Calculated properties

| formula | system | method | remark | result |
|---|---|---|---|---|
| an isolated pair of neutral Cr and Co atoms | lowest electronic state found, head-on collision, by centre-of-mass energy | scalar-relativistic ωB97M-V | not checked against measurements | distance of closest approach (at 1000 eV) 0.512 Å; distance of closest approach (at 3000 eV) 0.3547 Å |
| isolated neutral Be–W diatomic system | energies in the center-of-mass system, collision at zero impact parameter, lowest state found | scalar-relativistic ωB97M-V | not checked against measurements; lacks spin-orbit coupling, which matters here | distance of closest approach (at 1 eV) 1.767 Å; distance of closest approach (at 3 eV) 1.579 Å; distance of closest approach (at 10 eV) 1.298 Å; distance of closest approach (at 30 eV) 1.040 Å; distance of closest approach (at 100 eV) 0.792 Å |
| an isolated pair of neutral F and Al atoms | lowest electronic state found, head-on collision, by centre-of-mass energy | scalar-relativistic Hartree-Fock | not checked against measurements | distance of closest approach (at 1 eV) 1.225 Å; distance of closest approach (at 3 eV) 1.186 Å; distance of closest approach (at 10 eV) 1.093 Å; distance of closest approach (at 30 eV) 0.956 Å; distance of closest approach (at 100 eV) 0.750 Å; distance of closest approach (at 300 eV) 0.506 Å |
| isolated neutral Be–P diatomic system | energies in the center-of-mass system, collision at zero impact parameter, lowest state found | scalar-relativistic LDA | not checked against measurements | distance of closest approach (at 1000 eV) 0.249 Å; distance of closest approach (at 3000 eV) 0.1323 Å |
| isolated neutral Si–Ru diatomic system | energies in the center-of-mass system, collision at zero impact parameter, lowest state found | scalar-relativistic r²SCAN | not checked against measurements | distance of closest approach (at 1 eV) 1.610 Å; distance of closest approach (at 3 eV) 1.552 Å; distance of closest approach (at 10 eV) 1.420 Å; distance of closest approach (at 30 eV) 1.230 Å; distance of closest approach (at 100 eV) 0.995 Å; distance of closest approach (at 300 eV) 0.762 Å |
| isolated neutral S–V diatomic system | energies in the center-of-mass system, collision at zero impact parameter, lowest state found | scalar-relativistic LDA | not checked against measurements | distance of closest approach (at 1 eV) 1.505 Å; distance of closest approach (at 3 eV) 1.457 Å; distance of closest approach (at 10 eV) 1.340 Å; distance of closest approach (at 30 eV) 1.151 Å; distance of closest approach (at 100 eV) 0.908 Å; distance of closest approach (at 300 eV) 0.693 Å |
| isolated neutral He–Os diatomic system | energies in the center-of-mass system, collision at zero impact parameter, lowest state found | scalar-relativistic MP2 | not checked against measurements; lacks spin-orbit coupling, which matters here | distance of closest approach (at 1 eV) 1.888 Å; distance of closest approach (at 3 eV) 1.390 Å; distance of closest approach (at 10 eV) 1.107 Å; distance of closest approach (at 30 eV) 0.893 Å; distance of closest approach (at 100 eV) 0.661 Å |
| an isolated pair of neutral Na and Ru atoms | lowest electronic state found, head-on collision, by centre-of-mass energy | scalar-relativistic ωB97M-V | not checked against measurements | distance of closest approach (at 1 eV) 1.931 Å; distance of closest approach (at 3 eV) 1.755 Å; distance of closest approach (at 10 eV) 1.478 Å; distance of closest approach (at 30 eV) 1.231 Å; distance of closest approach (at 100 eV) 0.955 Å; distance of closest approach (at 300 eV) 0.708 Å |
| isolated neutral N–Nb diatomic system | energies in the center-of-mass system, collision at zero impact parameter, lowest state found | scalar-relativistic PBE0 | not checked against measurements | distance of closest approach (at 1000 eV) 0.4175 Å; distance of closest approach (at 3000 eV) 0.2702 Å |
| isolated neutral He–Be diatomic system | energies in the center-of-mass system, collision at zero impact parameter, lowest state found | scalar-relativistic ωB97M-V | not checked against measurements | distance of closest approach (at 1 eV) 1.687 Å; distance of closest approach (at 3 eV) 1.147 Å; distance of closest approach (at 10 eV) 0.791 Å; distance of closest approach (at 30 eV) 0.564 Å; distance of closest approach (at 100 eV) 0.3455 Å; distance of closest approach (at 300 eV) 0.1825 Å |
| isolated neutral Cu–Y diatomic system | energies in the center-of-mass system, collision at zero impact parameter, lowest state found | scalar-relativistic ωB97M-V | not checked against measurements | distance of closest approach (at 1 eV) 1.928 Å; distance of closest approach (at 3 eV) 1.778 Å; distance of closest approach (at 10 eV) 1.531 Å; distance of closest approach (at 30 eV) 1.290 Å; distance of closest approach (at 100 eV) 1.028 Å; distance of closest approach (at 300 eV) 0.807 Å |
| isolated neutral Ni–Bi diatomic system | energies in the center-of-mass system, collision at zero impact parameter, lowest state found | scalar-relativistic CCSD(T) | not checked against measurements; lacks spin-orbit coupling, which matters here | distance of closest approach (at 10 eV) 1.627 Å; distance of closest approach (at 30 eV) 1.407 Å; distance of closest approach (at 100 eV) 1.147 Å; distance of closest approach (at 300 eV) 0.909 Å |
| isolated neutral F–Ar diatomic system | energies in the center-of-mass system, collision at zero impact parameter, lowest state found | scalar-relativistic LDA | not checked against measurements | distance of closest approach (at 1 eV) 1.630 Å; distance of closest approach (at 3 eV) 1.475 Å; distance of closest approach (at 10 eV) 1.225 Å; distance of closest approach (at 30 eV) 0.986 Å; distance of closest approach (at 100 eV) 0.760 Å; distance of closest approach (at 300 eV) 0.569 Å |
| an isolated pair of neutral Ti and Os atoms | lowest electronic state found, head-on collision, by centre-of-mass energy | scalar-relativistic Hartree-Fock | not checked against measurements; lacks spin-orbit coupling, which matters here | distance of closest approach (at 10 eV) 1.511 Å; distance of closest approach (at 30 eV) 1.292 Å; distance of closest approach (at 100 eV) 1.057 Å |
| an isolated pair of neutral Cl and Ru atoms | lowest electronic state found, head-on collision, by centre-of-mass energy | scalar-relativistic MP2 | not checked against measurements | distance of closest approach (at 1000 eV) 0.554 Å; distance of closest approach (at 3000 eV) 0.3792 Å |
| isolated neutral Tc–Cd diatomic system | energies in the center-of-mass system, collision at zero impact parameter, lowest state found | scalar-relativistic PBE0 | not checked against measurements | distance of closest approach (at 1 eV) 2.221 Å; distance of closest approach (at 3 eV) 2.031 Å; distance of closest approach (at 10 eV) 1.763 Å; distance of closest approach (at 30 eV) 1.493 Å; distance of closest approach (at 100 eV) 1.184 Å; distance of closest approach (at 300 eV) 0.931 Å |
| isolated neutral Fe–Br diatomic system | energies in the center-of-mass system, collision at zero impact parameter, lowest state found | scalar-relativistic MP2 | not checked against measurements; less sure, as one determinant describes the pair poorly | distance of closest approach (at 1 eV) 1.703 Å; distance of closest approach (at 3 eV) 1.610 Å |
| an isolated pair of neutral Sr and Ta atoms | lowest electronic state found, head-on collision, by centre-of-mass energy | scalar-relativistic PBE0 | not checked against measurements | distance of closest approach (at 300 eV) 0.937 Å; distance of closest approach (at 1000 eV) 0.692 Å; distance of closest approach (at 3000 eV) 0.511 Å |
| isolated neutral Xe–Pb diatomic system | energies in the center-of-mass system, collision at zero impact parameter, lowest state found | scalar-relativistic MP2 | not checked against measurements | distance of closest approach (at 300 eV) 1.065 Å; distance of closest approach (at 1000 eV) 0.795 Å; distance of closest approach (at 3000 eV) 0.581 Å |
| isolated neutral V–Te diatomic system | energies in the center-of-mass system, collision at zero impact parameter, lowest state found | scalar-relativistic Hartree-Fock | not checked against measurements | distance of closest approach (at 1000 eV) 0.614 Å; distance of closest approach (at 3000 eV) 0.4311 Å |
| isolated neutral Na–Ni diatomic system | energies in the center-of-mass system, collision at zero impact parameter, lowest state found | scalar-relativistic r²SCAN | not checked against measurements | distance of closest approach (at 1 eV) 1.748 Å; distance of closest approach (at 3 eV) 1.570 Å; distance of closest approach (at 10 eV) 1.313 Å; distance of closest approach (at 30 eV) 1.089 Å; distance of closest approach (at 100 eV) 0.850 Å; distance of closest approach (at 300 eV) 0.624 Å |
| isolated neutral Ar–Sn diatomic system | energies in the center-of-mass system, collision at zero impact parameter, lowest state found | scalar-relativistic MP2 | not checked against measurements | distance of closest approach (at 1000 eV) 0.593 Å; distance of closest approach (at 3000 eV) 0.3994 Å |
| an isolated pair of neutral Ta and Bi atoms | lowest electronic state found, head-on collision, by centre-of-mass energy | scalar-relativistic MP2 | not checked against measurements; lacks spin-orbit coupling, which matters here | distance of closest approach (at 1 eV) 2.044 Å; distance of closest approach (at 3 eV) 1.971 Å; distance of closest approach (at 10 eV) 1.814 Å; distance of closest approach (at 30 eV) 1.586 Å; distance of closest approach (at 100 eV) 1.297 Å |
| isolated neutral Mg–Se diatomic system | energies in the center-of-mass system, collision at zero impact parameter, lowest state found | scalar-relativistic LDA | not checked against measurements | distance of closest approach (at 1000 eV) 0.4665 Å; distance of closest approach (at 3000 eV) 0.3083 Å |
| an isolated pair of neutral N and Sc atoms | lowest electronic state found, head-on collision, by centre-of-mass energy | scalar-relativistic Hartree-Fock | not checked against measurements | distance of closest approach (at 3 eV) 1.372 Å; distance of closest approach (at 10 eV) 1.158 Å; distance of closest approach (at 30 eV) 0.948 Å; distance of closest approach (at 100 eV) 0.735 Å; distance of closest approach (at 1000 eV) 0.3423 Å; distance of closest approach (at 3000 eV) 0.2092 Å |
| isolated neutral O–Pb diatomic system | energies in the center-of-mass system, collision at zero impact parameter, lowest state found | scalar-relativistic PBE0 | not checked against measurements; lacks spin-orbit coupling, which matters here | distance of closest approach (at 1 eV) 1.496 Å; distance of closest approach (at 3 eV) 1.452 Å; distance of closest approach (at 10 eV) 1.346 Å; distance of closest approach (at 30 eV) 1.186 Å; distance of closest approach (at 100 eV) 0.949 Å |
| isolated neutral Br–Bi diatomic system | energies in the center-of-mass system, collision at zero impact parameter, lowest state found | scalar-relativistic PBE0 | not checked against measurements | distance of closest approach (at 300 eV) 0.971 Å; distance of closest approach (at 1000 eV) 0.719 Å; distance of closest approach (at 3000 eV) 0.522 Å |
| an isolated pair of neutral O and Cu atoms | lowest electronic state found, head-on collision, by centre-of-mass energy | scalar-relativistic PBE0 | not checked against measurements | distance of closest approach (at 1000 eV) 0.3861 Å; distance of closest approach (at 3000 eV) 0.2425 Å |
| an isolated pair of neutral Na and Sn atoms | lowest electronic state found, head-on collision, by centre-of-mass energy | scalar-relativistic r²SCAN | not checked against measurements | distance of closest approach (at 1 eV) 2.045 Å; distance of closest approach (at 3 eV) 1.861 Å; distance of closest approach (at 10 eV) 1.559 Å; distance of closest approach (at 30 eV) 1.270 Å; distance of closest approach (at 100 eV) 0.994 Å; distance of closest approach (at 300 eV) 0.749 Å |
| isolated neutral Ge–As diatomic system | energies in the center-of-mass system, collision at zero impact parameter, lowest state found | scalar-relativistic MP2 | not checked against measurements | distance of closest approach (at 1 eV) 1.693 Å; distance of closest approach (at 3 eV) 1.625 Å; distance of closest approach (at 10 eV) 1.476 Å; distance of closest approach (at 30 eV) 1.272 Å; distance of closest approach (at 100 eV) 1.016 Å; distance of closest approach (at 300 eV) 0.803 Å |
| isolated neutral N–Na diatomic system | energies in the center-of-mass system, collision at zero impact parameter, lowest state found | scalar-relativistic MP2 | not checked against measurements | distance of closest approach (at 1000 eV) 0.2772 Å; distance of closest approach (at 3000 eV) 0.1523 Å |
| isolated neutral Mo–I diatomic system | energies in the center-of-mass system, collision at zero impact parameter, lowest state found | scalar-relativistic Hartree-Fock | not checked against measurements | distance of closest approach (at 1000 eV) 0.712 Å; distance of closest approach (at 3000 eV) 0.510 Å |